DFT results

r²SCAN gives the (100) surface of NbWO4 in P-421m (4.9 Å film) a D(E) averaged from about 0.2 eV below to about 0.2 eV above EF of 0.422 states/eV per atom.
PBEsol predicts that a (010)-oriented GeSi3C surface in Cm, No. 8 (5.3 Å thick layer) has a D(E) averaged from about 0.2 eV below to about 0.2 eV above EF of 0.251 states/eV per atom.
PBEsol gives a (100)-oriented PdNiGe2 surface in Pmn21, No. 31 (7.0 Å thick layer) a D(E) averaged from about 0.2 eV below to about 0.2 eV above EF of 0.418 states/eV per atom.
PBE predicts that LaTiSi2 in Pmn21, No. 31 has a D(E) averaged from about 0.2 eV below to about 0.2 eV above EF of 0.681 states/eV per atom.
WC gives a (11-20)-oriented ScVC2 surface in R-3m, No. 166 (4.6 Å thick layer) a D(E) averaged from about 0.2 eV below to about 0.2 eV above EF of 0.582 states/eV per atom.
PBEsol gives a (100)-oriented Zr2CN surface in P4/nmm, No. 129 (4.9 Å thick layer) a D(E) averaged from about 0.2 eV below to about 0.2 eV above EF of 0.567 states/eV per atom.
PBE predicts that a (110)-oriented B2 IrAl surface in Pm-3m, No. 221 (4.2 Å thick layer) has a D(E) averaged from about 0.2 eV below to about 0.2 eV above EF of 0.747 states/eV per atom.
r²SCAN gives a two-dimensional structure of TaMoSe4 in C2/m, No. 12 (number of layers: 2) a D(E) averaged from about 0.2 eV below to about 0.2 eV above EF of 0.538 states/eV per atom.